Simulation summary

r²SCAN+rVV10 run on P213 FeSi(110) on I-42d AgGaTe2(110) finished: work of separation per unit area = 1.70 J/m^2, minimum distance across the interface d_min = 2.39 Å, interface dipole potential = 0.781 eV
r²SCAN+rVV10 with HSE06 band edges run on Pnma BiCuS2(100) on a P4/nmm LaOF(101) substrate finished: valence band offset E_v(film) − E_v(substrate) = 2.51 eV, conduction band offset E_c(film) − E_c(substrate) = -2.68 eV
r2SCAN meta-GGA run on Nb3GaC (niobium gallium carbide) in #221 finished: V/N = 16 Å^3/atom
r²SCAN+rVV10 with HSE06 band edges run on P6/mmm LaCu2(0001) contact to Pbcm PbO(100) (remark: this method failed a lab check: a barrier's change between two metals on one substrate) finished: barrier height Φ_Bn = 0.0333 eV, barrier height Φ_Bp = 2.87 eV
HSE06 + spin-orbit coupling run on In0.125Al0.875N/Al0.9375Ga0.0625N heterostructure on a (0001) GaN substrate (remark: this method failed a lab check: barrier for holes) finished: valence band offset E_v(first layer) − E_v(second layer) = -0.0240 eV
r²SCAN+rVV10 with HSE06 band edges run on P-1 Fe3Al2Si3(001) on R-3m KDyS2(0001) (remark: 4f levels left out) finished: valence band offset E_v(film) − E_v(substrate) = 0.939 eV, conduction band offset E_c(film) − E_c(substrate) = -1.22 eV
r²SCAN+rVV10 run on Fm-3m SrF2(110) on P42/mnm SnO2(100) finished: work of separation per unit area = 0.671 J/m^2, minimum distance across the interface d_min = 2.05 Å, interface dipole potential = -2.40 eV
HSE06 with r²SCAN's spin-orbit shift run on 2D heterostructure CdBr2/WS2 finished: theoretical band gap E_g of the bottom layer = 2.04 eV, theoretical band gap E_g of the top layer = 4.38 eV
r²SCAN+rVV10 run on P213 CoSi(100)/P4/nmm LaSF(001) interface (remark: this method failed a lab check: work of separation) finished: work of separation per unit area = 1.13 J/m^2
r2SCAN meta-GGA run on Pd3Pt on amorphous Al2O3 (remark: a learned potential made the glass) finished: separated-electrode WF = 4.91 eV, unrelaxed W_ad = 1.04 J/m^2
r²SCAN+rVV10 with HSE06 band edges run on P42/mnm RuO2(101) contact to Fm-3m Li2O(111) (remark: this method failed a lab check: a barrier's change between two metals on one substrate) finished: barrier height Φ_Bn = 5.58 eV, barrier height Φ_Bp = 1.08 eV
r²SCAN+rVV10 with HSE06 band edges run on Fd-3m C(110) on a Fd-3m La2Hf2O7(110) substrate finished: valence band offset E_v(film) − E_v(substrate) = 1.35 eV, conduction band offset E_c(film) − E_c(substrate) = 0.754 eV
r2SCAN meta-GGA run on BeSe in P63/mmc finished: modulus of rigidity = 21 GPa, Young's modulus E = 60 GPa
r²SCAN+rVV10 run on C2/m TaSb2(001)/Cmce BaB2Se6(001) interface finished: minimum distance across the interface d_min = 2.48 Å, interface dipole potential = -0.581 eV
r²SCAN+rVV10 run on Cmcm YGe3(021)/F-43m SiGe(110) interface finished: minimum distance across the interface d_min = 2.36 Å, interface dipole potential = -0.0333 eV
r²SCAN+rVV10 with HSE06 band edges run on C2/c V2Se9(110) on a C2/m Ga2O3(100) substrate finished: valence band offset E_v(film) − E_v(substrate) = 2.61 eV, conduction band offset E_c(film) − E_c(substrate) = -0.0256 eV
r²SCAN+rVV10 with HSE06 band edges run on Im-3m Nb(110) contact to P-1 HfZrO4(110) [baddeleyite (110)], coincidence cell 3 (remark: this method failed a lab check: a barrier's change between two metals on one substrate) finished: barrier height Φ_Bn = 1.20 eV, barrier height Φ_Bp = 4.17 eV
r²SCAN+rVV10 run on Im-3m Nb(100) on Cmcm Al2TiO5(011) (remark: this method failed a lab check: work of separation) finished: work of separation per unit area = 1.52 J/m^2
r²SCAN+rVV10 run on P42/mnm SnO2(100)/Pm-3m Ca3PN(110) interface finished: work of separation per unit area = 1.52 J/m^2, minimum distance across the interface d_min = 2.31 Å, interface dipole potential = 3.79 eV
dielectric-dependent PBE0 run on amorphous Be0.7Si0.3O1.3 deposited on 4H-SiC (remark: a learned potential made the glass) finished: theoretical gate dielectric bandgap = 8.56 eV
r²SCAN+rVV10 with HSE06 band edges run on R-3m Sr3V2O8(01-12) on a P42/nmc HfO2(001) substrate finished: valence band offset E_v(film) − E_v(substrate) = -0.209 eV, conduction band offset E_c(film) − E_c(substrate) = -1.28 eV
r²SCAN+rVV10 with HSE06 band edges run on 2D heterostructure Mg(OH)2/MoSSe finished: conduction band offset E_c(top layer) − E_c(bottom layer) = 2.63 eV
r²SCAN+rVV10 with HSE06 band edges run on Fm-3m Ag(100) contact to Pnma BiCuS2(001) (remark: this method failed a lab check: a barrier's change between two metals on one substrate) finished: barrier height Φ_Bn = -0.199 eV, barrier height Φ_Bp = 1.40 eV
r²SCAN+rVV10 with HSE06 band edges run on Cmcm CaPtO3(010) on a Pnma LaScO3(111) substrate finished: valence band offset E_v(film) − E_v(substrate) = 1.16 eV, conduction band offset E_c(film) − E_c(substrate) = -1.57 eV
r²SCAN+rVV10 with HSE06 band edges run on Fddd RuAl2(101) on a C2/m As2Te3(100) substrate finished: valence band offset E_v(film) − E_v(substrate) = 0.593 eV, conduction band offset E_c(film) − E_c(substrate) = 0.521 eV
r²SCAN+rVV10 with HSE06 band edges run on P63/mmc WS2(0001) on P63/mmc WSe2(0001) finished: valence band offset E_v(film) − E_v(substrate) = -0.419 eV, conduction band offset E_c(film) − E_c(substrate) = -0.331 eV
HSE06 + spin-orbit coupling run on ZnS0.625Te0.375/AlAs0.25P0.75 heterostructure on a (110) Ge substrate finished: valence band offset E_v(first layer) − E_v(second layer) = 0.129 eV, theoretical band gap E_g of the first layer = 1.99 eV, theoretical band gap E_g of the second layer = 1.98 eV
r²SCAN+rVV10 run on P42/nmc Nb4O5(100)/P3121 GaPO4(10-12) interface finished: minimum distance across the interface d_min = 1.99 Å, interface dipole potential = -1.82 eV
r²SCAN+rVV10 run on Fd-3m PrPt2(110)/Pnma YF3(010) interface (remark: this method failed a lab check: work of separation) finished: work of separation per unit area = 0.971 J/m^2
r²SCAN+rVV10 run on P4/nmm BaHBr(001)/F-43m InAs(110) interface finished: work of separation per unit area = 0.186 J/m^2, minimum distance across the interface d_min = 3.29 Å, interface dipole potential = -0.0698 eV
a dielectric-dependent hybrid + spin-orbit coupling run on β-Al0.25In0.25Ga1.5O3/β-Al0.5In0.5GaO3 heterostructure on a (001) β-Al0.5In0.5GaO3 substrate finished: conduction band offset E_c(second layer) − E_c(first layer) = 0.0367 eV, theoretical band gap E_g of the first layer = 4.77 eV, theoretical band gap E_g of the second layer = 4.66 eV
HSE06 + spin-orbit coupling run on In0.125Ga0.875As0.5P0.5/AlAs heterostructure on a (001) GaAs substrate finished: conduction band offset E_c(second layer) − E_c(first layer) = -0.0435 eV, valence band offset E_v(first layer) − E_v(second layer) = 0.407 eV, theoretical band gap E_g of the first layer = 1.61 eV, theoretical band gap E_g of the second layer = 1.97 eV